- FeCoAl4O8 (F-43m), in the CdCoAl4O8 lattice: DFT (r2SCAN) net spin moment 0.50 μB per atom
- Fe5Ni6Sn (C2/m): HSE12s net spin moment 1.74 μB per atom
- Mg2VO3 (C2/m): DFT (PBEsol) net spin moment 0.00 μB per atom
- Ti2FeIr2CuGa2 (P-4m2), -1.5% biaxial strain parallel to (001), zero out-of-plane strain: AM05 net spin moment 0.03 μB per atom
- Co5Al4 (I4/mmm), -4.5% biaxial strain parallel to (001), zero out-of-plane strain: DFT (LDA) net spin moment 0.07 μB per atom
- MnS2 (R-3m): rVV10 net spin moment 0.99 μB per atom
- Cu4O3 (I41/amd), -0.8% biaxial strain in the (110) plane: DFT (PBEsol) net spin moment 0.13 μB per atom
- MnPd4CuGa2 (P4/mmm): DFT (PBEsol) net spin moment 0.00 μB per atom